First-principles data

bare W(110) versus amorphous Si$_{3}$N$_{4}$ with 4.3 NH$_{2}$ and 4.3 NH per nm², initial uptake of tetrakis(dimethylamido)hafnium after the inhibitor 1-hexyne (100 Pa; a layer with a one-molecule gap in each cell wherever it stays), precursor partial pressure 10 Pa by transition-state theory on r²SCAN+rVV10 (no better than guessing on published processes) (remark: this method missed its lab check on sticking probabilities; first steps on ideal surfaces, not a film's selectivity; one patch of a glass that a learned potential made; the slab has a lower form; this approach missed its lab check on selectivity; uptake on W(110) is rough) → orders of magnitude by which uptake on W(110) is faster than on Si$_{3}$N$_{4}$ at 150 °C -20.6, orders of magnitude by which uptake on W(110) is faster than on Si$_{3}$N$_{4}$ at 250 °C -17.0, orders of magnitude by which uptake on W(110) is faster than on Si$_{3}$N$_{4}$ at 350 °C -14.4